MnCr$_2$GeN (Pmm2) by r2SCAN → quadrupole coupling size (Ge) 4.93 MHz, highest NQR line (Ge) 0.809 MHz, field gradient Vzz (N) 0.89 ×10²¹ V/m², field gradient's asymmetry (N) 0.65, quadrupole coupling size (N) 0.440 MHz, highest NQR line (N) 0.402 MHz
MgCr2V2S8 (Imm2) by r2SCAN → quadrupole coupling size (Cr) 3.63 MHz, highest NQR line (Cr) 1.84 MHz, field gradient Vzz (V) -4.04 ×10²¹ V/m², field gradient's asymmetry (V) 0.68, quadrupole coupling size (V) 5.08 MHz, highest NQR line (V) 1.04 MHz
BiMoTi (Cmcm) by r2SCAN+rVV10 → quadrupole coupling size (Mo) 2.40 MHz, highest NQR line (Mo) 0.719 MHz, field gradient Vzz (Bi) -23.9 ×10²¹ V/m², field gradient's asymmetry (Bi) 0.04, quadrupole coupling size (Bi) 244 MHz, highest NQR line (Bi) 40.7 MHz
LaBiSe3 (P21/m) by r2SCAN+rVV10 → quadrupole coupling size (Bi) 119 MHz, highest NQR line (Bi) 19.9 MHz
InAcCaBr$_6$ (P$\bar{3}$1c) by r2SCAN+rVV10 → quadrupole coupling size (In) 17.2 MHz, highest NQR line (In) 2.87 MHz, field gradient Vzz (Ac) 7.54 ×10²¹ V/m², field gradient's asymmetry (Ac) 0.00, field gradient Vzz (Br) -7.75 ×10²¹ V/m², field gradient's asymmetry (Br) 0.45
RuLa$_4$N (C2/m) by r2SCAN+rVV10 → quadrupole coupling size (N) 1.24 MHz, highest NQR line (N) 0.945 MHz
ZrGa$_5$La$_3$O$_{14}$ (P321) by r2SCAN → quadrupole coupling size (Zr) 25.8 MHz, highest NQR line (Zr) 7.74 MHz
IrNbCa (P4/nmm) by r2SCAN → quadrupole coupling size (Nb) 54.3 MHz, highest NQR line (Nb) 9.04 MHz
YLiAsH (P4/nmm) by r2SCAN → quadrupole coupling size (H) 0.0037 MHz, highest NQR line (H) 0.0028 MHz
ZrHfSe$_4$ (C2/m) by r2SCAN+rVV10 → quadrupole coupling size (Zr) 8.48 MHz, highest NQR line (Zr) 2.54 MHz
CaTcO3 (Pnma) by r2SCAN → quadrupole coupling size (Tc) 2.66 MHz, highest NQR line (Tc) 0.427 MHz
MnGdCsSe$_3$ (Cmcm) by r2SCAN+rVV10 → quadrupole coupling size (Gd) 198 MHz, highest NQR line (Gd) 102 MHz, field gradient Vzz (Mn) -3.39 ×10²¹ V/m², field gradient's asymmetry (Mn) 0.24, quadrupole coupling size (Mn) 27.0 MHz, highest NQR line (Mn) 8.02 MHz
LiBaPuBr6 (P-31c) by r2SCAN+U → quadrupole coupling size (Ba) 6.75 MHz, highest NQR line (Ba) 3.39 MHz, field gradient Vzz (Br) 8.39 ×10²¹ V/m², field gradient's asymmetry (Br) 0.97, quadrupole coupling size (Br) 62.6 MHz, highest NQR line (Br) 35.9 MHz
Zr$_2$HfSe$_4$ (C2/m) by r2SCAN → quadrupole coupling size (Zr) 17.1 MHz, highest NQR line (Zr) 5.14 MHz
ZnAuBa$_2$Ge$_2$ (P$\bar{6}$m2) by r2SCAN → quadrupole coupling size (Zn) 28.8 MHz, highest NQR line (Zn) 8.65 MHz
Ca12Pd6Sn (Im-3) by r2SCAN → quadrupole coupling size (Pd) 88.9 MHz, highest NQR line (Pd) 25.3 MHz, field gradient Vzz (Sn) 0.00 ×10²¹ V/m²
Ti3RuCu2 (P4/mmm) by r2SCAN → quadrupole coupling size (Cu) 0.578 MHz, highest NQR line (Cu) 0.289 MHz
Mg14ZnMnO16 (Pmmm) by r2SCAN+U → quadrupole coupling size (Mn) 15.2 MHz, highest NQR line (Mn) 4.54 MHz
MoZr$_2$CeO$_8$ (Cmmm) by r2SCAN+U → quadrupole coupling size (Mo) 9.38 MHz, highest NQR line (Mo) 2.81 MHz
BaSbAs (Amm2) by r2SCAN+rVV10 → quadrupole coupling size (As) 198 MHz, highest NQR line (As) 103 MHz
AlPtPdBa (R3m) by r2SCAN → quadrupole coupling size (Pd) 111 MHz, highest NQR line (Pd) 33.4 MHz, field gradient Vzz (Al) 3.48 ×10²¹ V/m², field gradient's asymmetry (Al) 0.00, quadrupole coupling size (Al) 12.3 MHz, highest NQR line (Al) 3.70 MHz
GaCuICl$_3$ (P1) by r2SCAN+rVV10 → quadrupole coupling size (Ga) 3.73 MHz, highest NQR line (Ga) 1.93 MHz, field gradient Vzz (I) 57.9 ×10²¹ V/m², field gradient's asymmetry (I) 0.63, quadrupole coupling size (I) 964 MHz, highest NQR line (I) 271 MHz
K$_4$IO$_6$ (R$\bar{3}$c) by r2SCAN → quadrupole coupling size (O) 7.47 MHz, highest NQR line (O) 2.08 MHz
MnMgAc$_2$S$_6$ (P2$_1$/c) by r2SCAN → quadrupole coupling size (Mn) 12.7 MHz, highest NQR line (Mn) 3.80 MHz, field gradient Vzz (Ac) -10.8 ×10²¹ V/m², field gradient's asymmetry (Ac) 1
TaNiO$_4$ (I4$_1$md) by r2SCAN+U → quadrupole coupling size (Ta) 1709 MHz, highest NQR line (Ta) 364 MHz
C$_{17}$H$_{21}$BrO (P2$_1$) by r2SCAN+rVV10 → quadrupole coupling size (Br) 541 MHz, highest NQR line (Br) 271 MHz
MoCo2Ru (P4/mmm) by r2SCAN → quadrupole coupling size (Co) 11.2 MHz, highest NQR line (Co) 2.21 MHz, field gradient Vzz (Ru) -0.52 ×10²¹ V/m², field gradient's asymmetry (Ru) 0.00, quadrupole coupling size (Ru) 5.77 MHz, highest NQR line (Ru) 1.73 MHz
MnSb$_2$F$_{12}$ (P$\bar{1}$) by r2SCAN+U+rVV10 → quadrupole coupling size (Sb) 74.5 MHz, highest NQR line (Sb) 22.1 MHz
Ru$_2$LaSiC (Cmcm) by r2SCAN → quadrupole coupling size (Ru) 80.1 MHz, highest NQR line (Ru) 22.9 MHz, field gradient Vzz (Si) 1.11 ×10²¹ V/m², field gradient's asymmetry (Si) 0.28, field gradient Vzz (C) -2.75 ×10²¹ V/m², field gradient's asymmetry (C) 0.21
NdCsS$_2$ (R$\bar{3}$m) by r2SCAN+rVV10 → quadrupole coupling size (S) 0.030 MHz, highest NQR line (S) 0.015 MHz
PtSrO$_3$ (P6$_3$mc) by r2SCAN → quadrupole coupling size (O) 7.88 MHz, highest NQR line (O) 2.31 MHz
AlLi$_4$SbO$_6$ (C2) by r2SCAN → quadrupole coupling size (Sb) 38.3 MHz, highest NQR line (Sb) 10.6 MHz